Q: What does HSE06 with spin–orbit coupling give for holes in ZnSiO3 (Ibam) (remark: The holes are so heavy that they may hop rather than move in bands, which the calculation assumes)?
A: The Seebeck coefficient α for a doping density of 1e+18/cm³ at 300 K is 816 μV K⁻¹, the Seebeck coefficient α for a doping density of 1e+19/cm³ at 300 K is 618 μV K⁻¹, the Seebeck coefficient α for a doping density of 1e+20/cm³ at 300 K is 419 μV K⁻¹ and the Seebeck coefficient α for a doping density of 1e+21/cm³ at 300 K is 223 μV K⁻¹.

Q: What does r²SCAN with spin–orbit coupling give for free carriers (electrons) in MgH4C4O6 (C2/c)?
A: The Seebeck coefficient α for a doping density of 1e+21/cm³ at 300 K is -138 μV K⁻¹.

Q: What does HSE06 with spin–orbit coupling give for free carriers (electrons) in Sb2SiTe4 (R-3m)?
A: The Seebeck coefficient α for a doping density of 1e+20/cm³ at 300 K is -97 μV K⁻¹.

Task: estimate the HSE06 with spin–orbit coupling result for holes in inverse spinel Mg2SnO4 (Imma).
Answer: Seebeck coefficient α for a doping density of 1e+18/cm³ at 300 K 795 μV K⁻¹, Seebeck coefficient α for a doping density of 1e+19/cm³ at 300 K 597 μV K⁻¹, Seebeck coefficient α for a doping density of 1e+20/cm³ at 300 K 400 μV K⁻¹ and Seebeck coefficient α for a doping density of 1e+21/cm³ at 300 K 210 μV K⁻¹